DFT results

crystal	case	functional	remark	result
cubic diamond (carbon)	Na at a substitutional site (NaC), lowest-energy configuration for each charge state	DD-r2SCAN	the spin is unsure	transition level above valence band (0/-1) 3.45 eV; pressure coefficient of the transition level's height above the valence band (0/-1) 1 meV/GPa; pressure coefficient of the transition level's depth below the conduction band (0/-1) 4 meV/GPa
interface model of monoclinic HfO₂(001) on a-SiO₂	Si atom (bonded to 2 O at 1.62 to 1.76 Å with an angle of 102°; 3.4 Å from the defect's centre; 2.4 Å into the amorphous SiO2 from the interface) at interstitial Hf (charge 0; 1.1 Å into the amorphous SiO2 from the interface) in a stack	r2SCAN ΔSCF on HSE06 geometries	atoms' shifts narrowly missed their lab check; one small model of the interface; includes a wider rearrangement of the stack; atoms move off their sites; a final state kept from drawing electrons into an empty level; the frozen core made Si's shifts 12% too large in test molecules	core-level Si 2p binding-energy shift (relative to the mean line inside the amorphous SiO2 without the defect) -1.55 eV
amorphous SiO2 with 4.1 OH per nm²	(diisopropylamino)silane adsorbed, 1.45 nm² cell	r2SCAN+rVV10	one patch of a glass that a learned potential made; the reference surface relaxed to a lower form; the slab has a lower form	shortest distance from the molecule's N to the surface's H 1.60 Å; net Bader charge of the adsorbed molecule 0.12 e
the I2 stacking fault on (0001) in a random hcp Ru0.917Pt0.083 alloy	without segregation	r²SCAN	rough	expansion normal to the fault 0.08 Å